Ta3AsTe3 [P63/m]
functional: r²SCAN
volume: 23.9 Å³ per atom

CoHf6N4 [Cmcm], neutral N vacancy
functional: r²SCAN
change of the net moment by a vacancy: 0.12 μB

Ta2Ir(101) surface [P42/mnm]
functional: r²SCAN
surface energy: 2.97 J/m²

YCuAl [P-62m]
functional: r²SCAN
density: 5.22 g/cm³
energy above competing phases: -49 meV/atom
cohesive energy: 4.36 eV/atom
states at Fermi level: 0.60 per eV per atom